r²SCAN predicts that a Zn atom (bonded to 4 O; to 5 O without the defect; 3.11 Å from the defect) at interstitial H (charge +1; as a hydroxyl; nearest metals Zn at 2.4 Å, Zn at 2.4 Å, Zn at 2.6 Å, Zn at 2.6 Å and In at 2.7 Å) in amorphous In-Zn mixed oxide with a molar In-to-Zn ratio of 1:5 (remark: not checked against measurements; a learned potential made the glass; without the cell's charged background, about 0.2 eV higher per unit of positive charge; with the core hole its sign may differ) has a Zn 1s BE shift (initial state only) vs. mean Zn BE of the defect-free film of 0.01 eV and an initial-state Zn 1s core-level binding energy shift relative to the same atom in the defect-free structure of 0.03 eV.

r²SCAN gives a Zn atom (bonded to 4 O; 3.18 Å from the defect) at interstitial H (charge -1; as a hydroxyl; nearest metals Zn at 2.5 Å, Ga at 2.5 Å, Zn at 2.5 Å, Ga at 2.7 Å and Zn at 3.0 Å) in amorphous multicomponent oxide with In, Ga and Zn cations in a mole ratio of 1:3:6 (remark: not checked against measurements; a learned potential made the glass; metals trap two of the electrons, and in HSE06 such forms are almost never as stable as charge +1; includes a lasting rearrangement of the glass; without the cell's charged background, about 0.2 eV higher per unit of positive charge; with the core hole its sign may differ) a Zn 1s BE shift (initial state only) vs. mean Zn BE of the defect-free film of 0.18 eV and an initial-state Zn 1s core-level binding energy shift relative to the same atom in the defect-free structure of 0.04 eV.

r²SCAN gives a Zn atom (bonded to 4 O; 2.37 Å from the defect) at interstitial H (charge -1; as a hydroxyl; nearest metals Zn at 2.4 Å, In at 2.6 Å, In at 2.9 Å, In at 3.0 Å and In at 3.0 Å) in amorphous In-Zn mixed oxide with a molar In-to-Zn ratio of 5:1 (remark: not checked against measurements; a learned potential made the glass; the structure isn't a minimum in HSE06; it may ionize in a larger cell; metals trap two of the electrons, and in HSE06 such forms are almost never as stable as charge +1; includes a lasting rearrangement of the glass; without the cell's charged background, about 0.2 eV higher per unit of positive charge; with the core hole its sign may differ) a Zn 1s BE shift (initial state only) vs. mean Zn BE of the defect-free film of -0.49 eV and an initial-state Zn 1s core-level binding energy shift relative to the same atom in the defect-free structure of -0.16 eV.

r²SCAN predicts that a Zn atom (bonded to 5 O; 3.86 Å from the defect) at an O vacancy holding one H (charge -1; as H on metal; the missing O was bonded to 1 In, 1 Ga and 1 Zn; nearest metals Ga at 1.8 Å, Zn at 1.9 Å, Zn at 2.5 Å, In at 2.7 Å and Ga at 3.6 Å) in amorphous multicomponent oxide with In, Ga and Zn cations in a mole ratio of 2:1:2 (remark: not checked against measurements; a learned potential made the glass; it may ionize in a larger cell; metals trap two of the electrons, and in HSE06 such forms are almost never as stable as charge +1; without the cell's charged background, about 0.2 eV higher per unit of positive charge; with the core hole its sign may differ) has a Zn 1s BE shift (initial state only) vs. mean Zn BE of the defect-free film of -0.15 eV and an initial-state Zn 1s core-level binding energy shift relative to the same atom in the defect-free structure of -0.07 eV.

r²SCAN gives a Zn atom (neighbours O at 1.95, 2.02 and 2.03 Å; H at 1.75 Å; nearest metal In at 2.93 Å; 1.74 Å from the defect) at an O vacancy holding one H (charge -1; as H on metal; the missing O was bonded to 1 In and 3 Zn; nearest metals Zn at 1.7 Å, Zn at 1.9 Å, In at 2.0 Å, Zn at 2.1 Å and Zn at 3.3 Å) in amorphous In-Ga-Zn oxide (In:Ga:Zn = 3:1:2) (remark: not checked against measurements; a learned potential made the glass; it may ionize in a larger cell; metals trap two of the electrons, and in HSE06 such forms are almost never as stable as charge +1; without the cell's charged background, about 0.2 eV higher per unit of positive charge; with the core hole its sign may differ) a Zn 1s BE shift (initial state only) vs. mean Zn BE of the defect-free film of 0.70 eV and an initial-state Zn 1s core-level binding energy shift relative to the same atom in the defect-free structure of 0.78 eV.

r²SCAN gives a Zn atom (bonded to 4 O; 2.46 Å from the defect) at an O vacancy (charge 0; the missing O was bonded to 1 Ga and 3 Zn; nearest metals Zn at 1.4 Å, Ga at 1.7 Å, Zn at 2.5 Å, Zn at 2.7 Å and Zn at 2.8 Å) in amorphous Ga-Zn mixed oxide with a molar Ga-to-Zn ratio of 1:2 (remark: not checked against measurements; a learned potential made the glass; with the core hole its sign may differ) a Zn 1s BE shift (initial state only) vs. mean Zn BE of the defect-free film of 0.46 eV and an initial-state Zn 1s core-level binding energy shift relative to the same atom in the defect-free structure of 0.66 eV.

r²SCAN gives a Zn atom (bonded to 4 O; 3.96 Å from the defect) at interstitial H (charge -1; as H on metal; nearest metals Zn at 1.6 Å, Zn at 1.7 Å, Zn at 2.5 Å, Zn at 3.0 Å and Ga at 3.0 Å) in amorphous Ga-Zn oxide (Ga:Zn = 1:5) (remark: not checked against measurements; a learned potential made the glass; usually not the lowest form at this charge; includes a lasting rearrangement of the glass; without the cell's charged background, about 0.2 eV higher per unit of positive charge; with the core hole its sign may differ) a Zn 1s BE shift (initial state only) vs. mean Zn BE of the defect-free film of 0.23 eV and an initial-state Zn 1s core-level binding energy shift relative to the same atom in the defect-free structure of -0.03 eV.

r²SCAN predicts that a Zn atom (bonded to 4 O; to 5 O without the defect; 2.43 Å from the defect) at an O vacancy with one H 2.4 Å away (charge -1; as H on metal; the missing O was bonded to 2 In and 2 Zn; the metals nearest to the vacant site are In at 1.8 Å, Zn at 2.2 Å, In at 2.4 Å, Zn at 2.4 Å and Zn at 3.5 Å) in amorphous In-Zn mixed oxide with a molar In-to-Zn ratio of 1:2 (remark: not checked against measurements; a learned potential made the glass; it may ionize in a larger cell; metals trap two of the electrons, and in HSE06 such forms are almost never as stable as charge +1; without the cell's charged background, about 0.2 eV higher per unit of positive charge; with the core hole its sign may differ) has a Zn 1s BE shift (initial state only) vs. mean Zn BE of the defect-free film of 0.27 eV and an initial-state Zn 1s core-level binding energy shift relative to the same atom in the defect-free structure of 0.39 eV.

r²SCAN gives a Zn atom (bonded to 4 O and 1 H; to 5 O without the defect; 2.11 Å from the defect) at an O vacancy holding one H (charge -1; as H on metal; the missing O was bonded to 2 In, 1 Ga and 1 Zn; nearest metals Ga at 1.9 Å, Zn at 2.1 Å, In at 2.2 Å, In at 2.4 Å and In at 3.6 Å) in amorphous multicomponent oxide with In, Ga and Zn cations in a mole ratio of 3:2:1 (remark: not checked against measurements; a learned potential made the glass; it may ionize in a larger cell; metals trap two of the electrons, and in HSE06 such forms are almost never as stable as charge +1; without the cell's charged background, about 0.2 eV higher per unit of positive charge; with the core hole its sign may differ) a Zn 1s BE shift (initial state only) vs. mean Zn BE of the defect-free film of 0.21 eV and an initial-state Zn 1s core-level binding energy shift relative to the same atom in the defect-free structure of 0.39 eV.

r²SCAN gives a Zn atom (bonded to 4 O; to 5 O without the defect; 2.55 Å from the defect) at an O vacancy (charge 0; the missing O was bonded to 2 In and 2 Zn; nearest metals In at 1.7 Å, In at 2.0 Å, Zn at 2.1 Å, Zn at 2.5 Å and In at 3.6 Å) in amorphous In-Zn mixed oxide with a molar In-to-Zn ratio of 1:1 (remark: not checked against measurements; a learned potential made the glass; with the core hole its sign may differ) a Zn 1s BE shift (initial state only) vs. mean Zn BE of the defect-free film of 0.46 eV and an initial-state Zn 1s core-level binding energy shift relative to the same atom in the defect-free structure of 0.31 eV.

r²SCAN gives a Zn atom (bonded to 4 O; 3.85 Å from the defect) at an O vacancy holding two H (charge +2; as one H on metal and a hydroxyl; the missing O was bonded to 2 Ga and 2 Zn; nearest metals Ga at 1.9 Å, Zn at 1.9 Å, Ga at 2.4 Å, Zn at 2.5 Å and Zn at 3.3 Å) in amorphous Ga-Zn mixed oxide with a molar Ga-to-Zn ratio of 2:1 (remark: not checked against measurements; a learned potential made the glass; without the cell's charged background, about 0.2 eV higher per unit of positive charge; with the core hole its sign may differ) a Zn 1s BE shift (initial state only) vs. mean Zn BE of the defect-free film of 0.47 eV and an initial-state Zn 1s core-level binding energy shift relative to the same atom in the defect-free structure of 0.08 eV.

r²SCAN predicts that a Zn atom (bonded to 4 O; to 5 O without the defect; 3.27 Å from the defect) at an O vacancy with one H 2.6 Å away (charge -1; as H on metal; the missing O was bonded to 2 In and 1 Zn; the metals nearest to the vacant site are In at 1.5 Å, In at 1.9 Å, Zn at 3.3 Å, Zn at 3.4 Å and Zn at 3.5 Å) in underdense amorphous InGaZnO4 of density 5.53 g/cm³ (remark: not checked against measurements; a learned potential made the glass; the structure isn't a minimum in HSE06; metals trap two of the electrons, and in HSE06 such forms are almost never as stable as charge +1; without the cell's charged background, about 0.2 eV higher per unit of positive charge; with the core hole its sign may differ) has a Zn 1s BE shift (initial state only) vs. mean Zn BE of the defect-free film of 0.42 eV and an initial-state Zn 1s core-level binding energy shift relative to the same atom in the defect-free structure of 0.42 eV.

r²SCAN gives a Zn atom (bonded to 4 O; 3.57 Å from the defect) at interstitial H (charge -1; as H on metal; nearest metals Zn at 1.8 Å, In at 2.0 Å, Zn at 2.0 Å, Ga at 3.1 Å and Zn at 3.6 Å) in amorphous multicomponent oxide with In, Ga and Zn cations in a mole ratio of 1:3:2 (remark: not checked against measurements; a learned potential made the glass; usually not the lowest form at this charge; includes a lasting rearrangement of the glass; without the cell's charged background, about 0.2 eV higher per unit of positive charge; with the core hole its sign may differ) a Zn 1s BE shift (initial state only) vs. mean Zn BE of the defect-free film of -0.37 eV and an initial-state Zn 1s core-level binding energy shift relative to the same atom in the defect-free structure of 0.03 eV.

r²SCAN predicts that a Zn atom (bonded to 3 O and 1 H; to 4 O without the defect; 2.00 Å from the defect) at an O vacancy holding two H (charge +2; as one H on metal and a hydroxyl; the missing O was bonded to 2 In and 2 Zn; nearest metals In at 1.9 Å, Zn at 2.1 Å, Zn at 2.2 Å, Ga at 3.1 Å and In at 3.2 Å) in amorphous multicomponent oxide with In, Ga and Zn cations in a mole ratio of 1:1:4 (remark: not checked against measurements; a learned potential made the glass; without the cell's charged background, about 0.2 eV higher per unit of positive charge; with the core hole its sign may differ) has a Zn 1s BE shift (initial state only) vs. mean Zn BE of the defect-free film of 0.88 eV and an initial-state Zn 1s core-level binding energy shift relative to the same atom in the defect-free structure of 0.91 eV.

r²SCAN predicts that a Zn atom (bonded to 3 O; to 4 O without the defect; 1.47 Å from the defect) at an O vacancy with one H 3.0 Å away (charge -1; as H on metal; the missing O was bonded to 1 In and 3 Zn; the metals nearest to the vacant site are Zn at 1.4 Å, Zn at 1.5 Å, In at 2.1 Å, Zn at 2.5 Å and Zn at 3.2 Å) in amorphous In-Zn oxide (In:Zn = 1:3) (remark: not checked against measurements; a learned potential made the glass; it may ionize in a larger cell; metals trap two of the electrons, and in HSE06 such forms are almost never as stable as charge +1; without the cell's charged background, about 0.2 eV higher per unit of positive charge; with the core hole its sign may differ) has a Zn 1s BE shift (initial state only) vs. mean Zn BE of the defect-free film of 0.55 eV and an initial-state Zn 1s core-level binding energy shift relative to the same atom in the defect-free structure of 0.82 eV.

r²SCAN gives a Zn atom (bonded to 4 O; 2.95 Å from the defect) at an O vacancy holding one H (charge +1; as H on metal; the missing O was bonded to 1 In and 2 Ga; nearest metals Ga at 1.8 Å, In at 2.3 Å, Zn at 2.8 Å, Zn at 2.8 Å and Zn at 3.1 Å) in amorphous multicomponent oxide with In, Ga and Zn cations in a mole ratio of 1:2:1 (remark: not checked against measurements; a learned potential made the glass; without the cell's charged background, about 0.2 eV higher per unit of positive charge; with the core hole its sign may differ) a Zn 1s BE shift (initial state only) vs. mean Zn BE of the defect-free film of 0.13 eV and an initial-state Zn 1s core-level binding energy shift relative to the same atom in the defect-free structure of -0.09 eV.